Simulation summary

Q: What does PBEsol ΔSCF on r2SCAN+rVV10 geometries give for a surface Hf atom (bonded to 4 O, and to C of the adsorbate; 0.8 Å below the adsorbate-free surface's top heavy atom) beside reacted AlMe3 (split into C2H6Al (on Hf and O) and CH3 (on Hf)) on pristine monoclinic HfO2(001) (coverage 0.95 per nm²) (remark: its lab check passed, but had no case like this; the surface is metastable, as it has a lower form; other products may be lower; less sure for a transition metal in a compound)?
A: The Hf 4f7/2 binding energy shift relative to the substrate peak is -0.29 eV.